Calculated properties

## Ba3 Bi3 Mg2 (space group P-4m2, #115), at 6 GPa
DFT-PBE results
cell parameter a: 4.797 Å
lattice constant c: 11.11 Å
ρ: 7.063 g/cc
avg. NN distance rNN: 3.366 Å
minimum distance from Ba to its nearest neighbors: 3.301 Å
distance from barium to the furthest atom in its first coordination sphere: 3.508 Å

## Cl3 Cr1, two-dimensional structure
revTPSS results
calculated direct band gap: 2.297 eV

## Au2 K2 N3 P1 Zr2 (space group Fmm2, #42)
PET-OMAD-S (machine-learned potential) results
atomic volume: 23.8 Å³ per atom

## Ga5 In1 P6 (space group P3m1, #156)
DFT-r2SCAN results
atomic volume: 21.1 Å³ per atom

## Zr2TiN (space group P63/mmc)
MACE-MPA-0 (machine-learned potential) results
bulk modulus: 108 GPa

## ordered GaTe0.5Se0.5 (space group R3m, #160)
PBE+D3(BJ) results
arithmetic mean of the Voigt and Reuss shear moduli: 17.49 GPa
Young's modulus (Voigt–Reuss–Hill average): 43.64 GPa
elastic tensor component C11: 80.24 GPa
elastic tensor component C12: 20.02 GPa
elastic tensor component C13: 12.29 GPa

## CdHg5S6 (space group P1)
SevenNet-0 (machine-learned potential) results
bulk modulus: 15 GPa

## Se1 Te1 W1, two-dimensional structure, +2.4% biaxial strain in its plane
DFT-PBEsol results
E_strained − E_unstrained: 14.01 meV atom⁻¹
mean normal membrane stress (tension positive): 2.770 N/m